Computed values

* low-density amorphous InGaZnO4 (5.24 g/cm³), O atom (neighbours Ga at 1.75 Å (which has 3 O), Ga at 1.90 Å (4 O), Zn at 1.96 Å (4 O); 2.95 Å from the defect) at an O vacancy (charge +2; the missing O was bonded to 2 In and 1 Ga; nearest metals In at 2.4 Å, Ga at 2.5 Å, In at 2.6 Å, Ga at 3.2 Å and In at 3.4 Å): r2SCAN (remark: such values missed their lab check; a learned potential made the glass) quadrupole coupling C_Q of ¹⁷O -5.22 MHz, field-gradient asymmetry η 0.74
* amorphous multicomponent oxide with In, Ga and Zn cations in a mole ratio of 3:1:2, O atom (bonded to 3 In; 3.17 Å from the defect) at an O vacancy holding one H (charge +1; as H on metal; the missing O was bonded to 2 In and 1 Ga; nearest metals In at 2.0 Å, In at 2.4 Å, Ga at 2.4 Å, Ga at 3.2 Å and Zn at 3.5 Å): HSE06 on r2SCAN geometries (remark: such values missed their lab check; a learned potential made the glass) quadrupole coupling C_Q of ¹⁷O 6.37 MHz
* amorphous In-Ga-O with In:Ga = 1:5, O atom (bonded to 3 Ga; 2.92 Å from the defect) at an O vacancy (charge +2; the missing O was bonded to 3 Ga; nearest metals Ga at 2.0 Å, Ga at 2.2 Å, Ga at 2.3 Å, Ga at 3.2 Å and Ga at 3.9 Å): HSE06 on r2SCAN geometries (remark: such values missed their lab check; a learned potential made the glass) quadrupole coupling C_Q of ¹⁷O 5.68 MHz
* amorphous In-Ga-O with In:Ga = 3:1, O atom (bonded to 2 In and 1 Ga; to 3 In and 1 Ga without the defect; 3.85 Å from the defect) at interstitial H (charge +1; as a hydroxyl; nearest metals In at 2.5 Å, In at 2.7 Å, In at 2.7 Å, In at 2.9 Å and In at 3.0 Å): r2SCAN (remark: such values missed their lab check; a learned potential made the glass; includes a lasting rearrangement of the glass) quadrupole coupling C_Q of ¹⁷O 5.30 MHz, field-gradient asymmetry η 0.46
* amorphous Ga-Zn-O with Ga:Zn = 5:1, O atom (bonded to 2 Ga and 1 Zn; 3.09 Å from the defect) at an O vacancy holding one H (charge +1; as H on metal; the missing O was bonded to 3 Ga; nearest metals Ga at 2.0 Å, Ga at 2.4 Å, Ga at 2.5 Å, Ga at 3.1 Å and Zn at 3.5 Å): LAK on r2SCAN geometries (remark: such values missed their lab check; a learned potential made the glass) quadrupole coupling C_Q of ¹⁷O 4.77 MHz
* amorphous multicomponent oxide with In, Ga and Zn cations in a mole ratio of 10:1:1, O atom (bonded to 2 In and 1 Ga; 2.96 Å from the defect) at an O vacancy holding one H (charge +1; as H on metal; the missing O was bonded to 2 In and 1 Ga; nearest metals Ga at 2.0 Å, In at 2.4 Å, In at 2.7 Å, In at 3.1 Å and In at 3.3 Å): LAK on r2SCAN geometries (remark: such values missed their lab check; a learned potential made the glass) quadrupole coupling C_Q of ¹⁷O 4.50 MHz
* amorphous multicomponent oxide with In, Ga and Zn cations in a mole ratio of 4:2:3, O atom (bonded to 3 In and 1 Zn; 3.93 Å from the defect) at interstitial H (charge -1; as a hydroxyl; nearest metals In at 2.6 Å, In at 2.7 Å, In at 3.0 Å, Zn at 3.0 Å and In at 3.2 Å): HSE06 on r2SCAN geometries (remark: such values missed their lab check; a learned potential made the glass; metals trap two of the electrons, and in HSE06 such forms are almost never as stable as charge +1; the sign means little, as η is near 1) quadrupole coupling C_Q of ¹⁷O 2.16 MHz
* amorphous multicomponent oxide with In, Ga and Zn cations in a mole ratio of 1:2:1, O atom (bonded to 1 In, 1 Ga and 1 Zn; 3.36 Å from the defect) at interstitial H (charge -1; as a hydroxyl; nearest metals In at 2.5 Å, In at 2.6 Å, In at 2.6 Å, Ga at 2.9 Å and In at 3.0 Å): HSE06 on r2SCAN geometries (remark: such values missed their lab check; a learned potential made the glass; it may ionize in a larger cell; metals trap two of the electrons, and in HSE06 such forms are almost never as stable as charge +1; includes a lasting rearrangement of the glass) quadrupole coupling C_Q of ¹⁷O 6.23 MHz
* amorphous In-Ga-Zn oxide (In:Ga:Zn = 1:3:2), O atom (bonded to 1 In, 1 Ga and 1 Zn; 2.51 Å from the defect) at an O vacancy holding two H (charge 0; as two H on metals; the missing O was bonded to 2 In and 1 Ga; nearest metals In at 1.8 Å, Ga at 1.8 Å, In at 2.3 Å, Ga at 3.1 Å and Ga at 3.2 Å): r2SCAN (remark: such values missed their lab check; a learned potential made the glass) quadrupole coupling C_Q of ¹⁷O 4.67 MHz, field-gradient asymmetry η 0.67
* amorphous In-Zn oxide (In:Zn = 1:3), O atom (neighbours In at 2.04 Å (which has 4 O), Zn at 2.13 Å (5 O), Zn at 2.14 Å (5 O), Zn at 2.15 Å (4 O); 2.78 Å from the defect) at an O vacancy holding one H (charge +1; as H on metal; the missing O was bonded to 1 In and 3 Zn; nearest metals In at 1.9 Å, Zn at 2.0 Å, Zn at 2.0 Å, Zn at 2.3 Å and Zn at 3.4 Å): LAK on r2SCAN geometries (remark: such values missed their lab check; a learned potential made the glass; includes a lasting rearrangement of the glass) quadrupole coupling C_Q of ¹⁷O 2.93 MHz, field-gradient asymmetry η 0.72
* In2O3 in the amorphous state, O atom (bonded to 4 In; 3.98 Å from the defect) (the higher in coupling of 2 such) at an O vacancy holding one H (charge +1; as H on metal; the missing O was bonded to 3 In; nearest metals In at 2.3 Å, In at 2.7 Å, In at 2.8 Å, In at 2.8 Å and In at 3.6 Å): LAK on r2SCAN geometries (remark: such values missed their lab check; a learned potential made the glass) quadrupole coupling C_Q of ¹⁷O 1.58 MHz
* amorphous In-Ga-O with In:Ga = 1:1, O atom (bonded to 1 In and 2 Ga; 3.62 Å from the defect) at an O vacancy holding one H (charge +1; as H on metal; the missing O was bonded to 1 In and 2 Ga; nearest metals Ga at 1.8 Å, In at 2.0 Å, Ga at 2.7 Å, Ga at 3.0 Å and In at 3.2 Å): HSE06 on r2SCAN geometries (remark: such values missed their lab check; a learned potential made the glass) quadrupole coupling C_Q of ¹⁷O 5.44 MHz